Q: What does hybrid DFT (HSE06) give for Cu3RhAl4 (space group Im-3m) (remark: doubtful: the cell and its end members may not have kept one structure)?
A: The energy of mixing from RhAl and CuAl in the Pm-3m structure is -64.12 meV/atom.

Q: What does r2SCAN+rVV10 give for CuRh3Al4 (space group Im-3m) (remark: doubtful: it includes the strain energy of another functional's geometry)?
A: The energy of mixing from RhAl and CuAl in the Pm-3m structure is 5.820 meV/atom.